DFT results

O₂ on clean TaC(100) (non-dissociative adsorption, θ = 0.78 nm⁻²) was studied in RPBE (remark: at best metastable, as a reacted form is lower in r2SCAN+rVV10), where its shortest bond from adsorbate O to surface Ta equals 2.04 Å.